GaN, K at the Ga position, in the q = -2 charge state
functional: DFT-r2SCAN
N Bader charge averaged over 4 atoms located 2.4 Å from the center of the defect: -1.64 e
Ga Bader charge averaged over 11 atoms located 3.2 Å from the center of the defect: 1.61 e
Bader charge of one N atom 3.2 Å from the defect center: -1.61 e

added nitrogen atom in amorphous W₂C, one cell, deepest site, nearby atoms: W (2.02, 2.05, 2.07, 2.13, 2.55 Å)
functional: DFT-r2SCAN
remark: a most stable site has a host atom moved to another place, and a lower one may have been missed; a learned potential made the glass
partial charge on nitrogen from Bader analysis: -1.49 e
est. partial vol. of N: 5.9 Å³
largest single-atom displacement in the host matrix (species: C): 2.59 angstrom

wurtzite AlN (space group P63mc), Ge on Al's site next to Sc on Al's site, charge +1
functional: DFT-r2SCAN
N Bader charge averaged over 2 atoms located 3.4 Å from the center of the defect: -2.41 e
Bader charge of one Al atom 3.4 Å from the defect center: 2.41 e
Al Bader charge averaged over 2 atoms located 3.5 Å from the center of the defect: 2.41 e
Bader charge of one N atom 3.5 Å from the defect center: -2.26 e
Al Bader charge averaged over 4 atoms located 4.1 Å from the center of the defect: 2.41 e

hexagonal BN, Al at the B position neighboring O at the N position, at the experimental lattice parameters, charge state -1
functional: DFT-r2SCAN
N Bader charge averaged over 2 atoms located 3.3 Å from the center of the defect: -2.23 e
Bader charge of one N atom 3.4 Å from the defect center: -2.22 e
N Bader charge averaged over 2 atoms located 3.6 Å from the center of the defect: -2.21 e
B Bader charge averaged over 2 atoms located 4.4 Å from the center of the defect: 2.21 e